Calculated properties

Calculations on the 99Ru Mössbauer spectrum of Ta4NbRu3 (space group P4/mmm) with r2SCAN yield an average isomer shift relative to Ru metal of -0.02 mm/s.

Calculations on Cu$_3$Au$_2$Zn$_2$ (space group C2/m) with r2SCAN yield a product of resistivity and electron mean free path along the least favourable axis of 10.4 ×10⁻¹⁶ Ω m².